Calculated properties

Compound; Space group; Functional; Remark; ΔHf [eV per atom]
BaSrI2Br2; #31; PET-OMat-S (machine-learned potential); -; -2.11
WMoTe4; #160; r2SCAN; doubtful: it includes the strain energy of another functional's geometry; -0.19
Cs3Rb3Cl2Br4; #5; HSE06; -; -1.99
Ga3GeSe2; #71; r2SCAN-L; -; -0.21
LuMnNO; #123; LDA; "not the ground state; doubtful: it includes the strain energy of another functional's geometry"; -1.73
Cs2OsO2F4; #12; PBEsol; -; -2.08
Cu2Si; #189; r2SCAN+rVV10; -; 0.02
BaSnS3; #12; AM05; -; -1.05
MgHgTh2N4; #25; HSE06; -; -0.90
ScPtAs; F-43m; RPA@r2SCAN; -; -1.17
Tl2MgSiS4; #121; vdW-DF-C09; -; -0.94
HgGa4P4S; R3m; LDA; doubtful: it includes the strain energy of another functional's geometry; -0.38
Bi2GeO5; Cmc21; PBEsol; -; -1.47
LiCuGa2SeS3; #8; PET-OMat-S (machine-learned potential); -; -0.76
RaAl2H6; #160; PBEsol; -; -0.02
Cs4TlI4Cl; #79; r2SCAN; -; -1.75